Calculated properties

- Mn2NiSbO6 (P1): r2SCAN+U energy difference ΔE = E(AFM) − E(FM) with both states in the same structure -21.9 meV per magnetic atom, change in E_AFM − E_FM per 1% volume expansion 1.08 meV per magnetic atom, relative volume excess of the ferromagnetic state over the antiparallel spin state 0.28 %, moment magnitude with parallel spin alignment relative to that with antiparallel alignment 1.01
- MnBiSe2Br (R-3m): r2SCAN+rVV10 volumetric mass density 6.23 g/cm3, formation energy ΔE_cp relative to the most competing phases 21 meV atom⁻¹, cohesive energy per atom 3.33 eV per atom
- Cr2V2Si3B2 (Cmmm): PBE maximum magnetic moment on an individual atom 1.17 Bohr magnetons, magnetization 0.00 T, abs((N_↑ − N_↓)/(N_↑ + N_↓)) at E_F 0.0 %, energetic preference for ferromagnetism over the lowest-lying alternative ordering -23 meV per magnetic atom
- ScRuBe4 (P-6m2), no spin: r2SCAN average volume per atom 12 Å³ per atom
- Sr2Cu2O5 (P4/mmm): PBEsol ΔE_f -1.6 eV per atom
- full-Heusler GaNbFe2 (Fm-3m): r2SCAN volumetric mass density 8.42 g/cm3, formation energy ΔE_cp relative to the most competing phases 91 meV atom⁻¹, cohesive energy per atom 4.79 eV per atom, DOS at the Fermi level 0.39 per eV per atom
- monoclinic gallium(III) sulfide (Cc): r2SCAN+D4 magnetic moment per atom 0.0 μ_B/atom
- Pt3Ir6Ca2B6 (C222): r2SCAN ΔE_f -0.5 eV per atom
- MnGdRbF6 (P-3): PBE ΔE_f -3.2 eV per atom
- TiFe4P12 (Im-3): r2SCAN ΔE_f -0.4 eV per atom
- K2Ni3S4 (Fddd): HSE06 calculated band gap E_g 2.2 eV
- BiCaLi (P4/nmm): HSE06 calculated smallest direct band-gap energy E_g,dir 1.37 eV
- Na3(BF4)I2 (P21): PBE volumetric mass density 3.05 g/cm3, cohesive energy per atom 3.94 eV per atom
- Sc2OCl (P-3m1): HSE06+D3 average volume per atom 16 Å³ per atom
- 2H-SnS2 (P-3m1): G0W0@r2SCAN (with r2SCAN's spin-orbit coupling added) calculated G₀W₀+SOC gap difference E_g(direct) − E_g(fundamental) 0.40 eV
- ZnLi4O3 (Cm): r2SCANh calculated smallest direct band-gap energy E_g,dir 4.50 eV, volumetric mass density 3.23 g/cm3
- Co2SbOF5 (P-1): r2SCAN+U calculated band gap E_g 3.4 eV
- CrF2 (chromium(II) fluoride) (Pbca): r2SCAN+U magnetic moment per atom 1.3 μ_B/atom
- TaU2N3 (P63/mmc): r2SCAN ΔE_f -1.4 eV per atom
- UAl3C3 (P63/mmc): r2SCAN (remark: the magnetic order is undecided) magnetic moment per atom 0.0 μ_B/atom
- K3Si3B11 (Cm): r2SCAN+rVV10 average volume per atom 13 Å³ per atom
- Na2SiSe3 (Cmc21): r2SCAN incompressibility 26 GPa
- Cd4Pt (Im-3m): r2SCAN magnetic moment per atom 0.0 μ_B/atom
- tetradymite-type Sb2Te2Se (R-3m): r2SCAN+D4 volumetric mass density 6.13 g/cm3, formation energy ΔE_cp relative to the most competing phases -12 meV atom⁻¹
- RbAuS (Cmcm): r2SCAN ΔE_f -0.9 eV per atom
- GeAs4Te7 (P3m1): HSE06 calculated band gap E_g 0.0 eV
- K2P4S11 (C2): r2SCAN+rVV10 calculated band gap E_g 2.7 eV
- Na2CdSiS4 (I-4): HSEsol ΔE_f -1.0 eV per atom
- CsTaCl6 (P42/mcm): r2SCAN average volume per atom 35 Å³ per atom
- RuSiS (Pmn21): r2SCAN ΔE_f -0.6 eV per atom
- antiperovskite Mg3AsN: r2SCAN+rVV10 ΔE_f -0.9 eV per atom
- CoMnLuSi2 (I-4m2), double counting: fixed, kelvin: 600: PBEsol+DMFT at 600 K with a fixed double counting percentage of magnetic-ion-derived states at the poorer edge of the DMFT gap E_g, reported as 0 if E_g is zero or set by a wide band 0.0 %